Simulation summary

Q: What does PET-OMAD-S (machine-learned potential) give for tetragonal Cs3RbS2 (P-4m2, tetragonal)?
A: The energy of formation is -1.1 eV/atom.

Q: What does LAK give for Ag2AuIn (F-43m) (remark: doubtful: it includes the strain energy of another functional's geometry)?
A: The energy of formation is 0.0 eV/atom.

Task: estimate the HSE06 result for monoclinic PtGeSTe (C2/m, monoclinic).
Answer: energy of formation -0.2 eV/atom

Task: estimate the rev-vdW-DF2 result for Bi2Sb2SeTe5 (C2/m).
Answer: energy of formation -0.2 eV/atom

As measured, CsH2N (tetragonal, P4/nmm) has a formation enthalpy of -119 kJ/mol.
Task: estimate the r²SCAN result for triclinic CsH2N (P1, triclinic).
Answer: energy of formation -0.4 eV/atom

Task: estimate the r²SCAN result for cubic LiCu3TiSe4 (P-43m, cubic).
Answer: energy of formation -0.8 eV/atom

Task: estimate the r²SCAN result for orthorhombic NbCo2B4 (Immm, orthorhombic).
Answer: energy of formation -0.5 eV/atom

Q: What does HSE06 give for tetragonal CaPd2Zn2 (I4/mmm, tetragonal)?
A: The energy of formation is -0.6 eV/atom.

Q: What does HSE06 give for orthorhombic In3GaP2As2 (Amm2, orthorhombic)?
A: The energy of formation is -0.4 eV/atom.

Task: estimate the MACE-MPA-0+D3(BJ) (machine-learned potential) result for In2SiGeS6 (Cm).
Answer: energy of formation -0.6 eV/atom

Q: What does PBEsol give for triclinic RbGaBr2Cl (P-1, triclinic)?
A: The energy of formation is -1.4 eV/atom.

Task: estimate the OFR2 result for orthorhombic CaLaPdAu (Amm2, orthorhombic) (remark: doubtful: it includes the strain energy of another functional's geometry).
Answer: energy of formation -0.8 eV/atom

Q: What does r²SCAN give for monoclinic MgNi2O3 (C2/m, monoclinic)?
A: The energy of formation is -1.8 eV/atom.

Q: What does PET-OMAD-S (machine-learned potential) give for tetragonal Hf3RuIn2 (P4/mmm, tetragonal)?
A: The energy of formation is -0.3 eV/atom.

Q: What does PBEsol give for Rb4MgP2 (R-3m)?
A: The energy of formation is -0.3 eV/atom.

Task: estimate the vdW-DF3-opt1 result for VP4 (C2/m).
Answer: energy of formation -0.4 eV/atom